1. MgZnAl4O8 [F-43m]: PBE formation energy -2.81 eV/atom
2. trigonal B5 Ga1 N5 P1 [P3m1, No. 156]: LDA (remark: doubtful: it includes the strain energy of another functional's geometry) formation energy -0.57 eV/atom
3. hexagonal Ge3 K1 O9 V1 [P-6c2, No. 188]: PBE+U formation energy -2.16 eV/atom
4. tetragonal Ca2 O6 Sb1 Ta1 [I4/m, No. 87]: RPBE (remark: doubtful: it includes the strain energy of another functional's geometry) formation energy -2.43 eV/atom